| Crystal | Space group | Theory | Result |
|---|---|---|---|
| Ga2AlPSe3 | Cm | r²SCAN+rVV10 | modulus of rigidity (G) 32 GPa; modulus of elasticity in tension 80 GPa |
| GeSe2(100) | Ibam | r²SCAN+rVV10 | surface formation energy 0.15 J/m² |